{"formula": "OH-terminated amorphous SiO₂ (4.1 OH nm⁻²)", "case": "MoO2Cl2 adsorbed on a full inhibitor layer of (dimethylamino)trimethylsilane (bound by SiMe3(NMe2) + H* → SiC3H9* + C2H7N; 2.8 per nm²), lateral cell area 1.45 nm², under 10 Pa of gas", "xc": "transition-state theory on rev-vdW-DF2//r2SCAN+rVV10", "remark": "not checked against measurements; one patch of a glass that a learned potential made; the slab has a lower form; with estimated vibrations", "log10 of the equilibrium fractional coverage by the intact molecule, ignoring reactions (400 °C)": -10.6}
{"formula": "amorphous InGaZnO4", "case": "O atom (bonded to 1 In, 1 Ga and 1 Zn; to 2 In, 1 Ga and 1 Zn without the defect; 2.34 Å from the defect) at an O vacancy holding one H (charge +1; as H on metal; the missing O was bonded to 1 In, 1 Ga and 2 Zn; nearest metals Ga at 1.9 Å, In at 2.3 Å, Zn at 2.6 Å, Zn at 3.1 Å and In at 3.6 Å)", "xc": "r2SCAN", "remark": "not checked against measurements; a learned potential made the glass; includes a lasting rearrangement of the glass; without the cell's charged background, about 0.2 eV higher per unit of positive charge; with the core hole its sign may differ", "initial-state O 1s binding-energy shift (relative to its element's mean in the defect-free film) [eV]": -0.43, "initial-state O 1s binding-energy shift (relative to the same atom without the defect) [eV]": -0.30}
{"formula": "Ru(C₂H₅)(CO)₂(a) → Ru(C₂H₅)(CO)(a) + CO(a) on the ruthenium (0001) surface", "xc": "rev-vdW-DF2", "remark": "this method missed its lab check", "activation barrier from the adsorbed reactant [eV]": 0.18}